Simulation summary

## rhombohedral cadmium zinc sulfide Cd4ZnS5 [R3m, rhombohedral]
DFT (r2SCAN) results
hydrogenic donor ionization energy E_D: 28.5 meV
effective Bohr radius of a hydrogenic donor: 27.4 Å
static dielectric constant for point-charge screening: 9.2